Q: What does HSE06 give for H at an interstitial site paired with Sn incorporated on the Ga sublattice (Hᵢ–Sn_Ga) in wurtzite GaN (charge +1, spin 1/2, about Cs symmetry, nucleus: Ga with 4 N at 1.93 to 1.95 Å, 3.27 Å from the atom with the most spin, mean of 2 alike) (remark: this charge is never the stable one; the isotropic part lacks core polarization)?
A: The principal value of A(⁶⁹Ga) closest to zero is 28.4 MHz, the ⁶⁹Ga A-tensor eigenvalue of intermediate magnitude is 29.2 MHz and the largest-magnitude principal value of the ⁶⁹Ga hyperfine tensor is 38.1 MHz.

Task: estimate the HSE06 result for K incorporated on the Ga sublattice (KGa) in beta-Ga₂O₃ (C2/m, monoclinic) (charge +1, spin 3/2, on the Ga site with 4 O at a mean 1.84 Å, about C1 symmetry, nucleus: Ga with 6 O at 1.93 to 2.09 Å, 1.98 Å from the atom with the most spin) (remark: a lower, rearranged state exists; the isotropic part lacks core polarization).
Answer: principal value of A(⁶⁹Ga) closest to zero -28.3 MHz, ⁶⁹Ga A-tensor eigenvalue of intermediate magnitude -28.6 MHz and largest-magnitude principal value of the ⁶⁹Ga hyperfine tensor -28.8 MHz

Task: estimate the HSE06 result for O incorporated on the As sublattice paired with a Ga antisite on the As site (OAs–GaAs) in ZB GaAs (charge 0, spin 1/2, about C1 symmetry, nucleus: Ga with 3 As at 2.46 to 2.50 Å and 1 Ga at 2.49 Å, 2.49 Å from the atom with the most spin) (remark: the isotropic part lacks core polarization).
Answer: principal value of A(⁶⁹Ga) closest to zero 268 MHz, ⁶⁹Ga A-tensor eigenvalue of intermediate magnitude 274 MHz and largest-magnitude principal value of the ⁶⁹Ga hyperfine tensor 345 MHz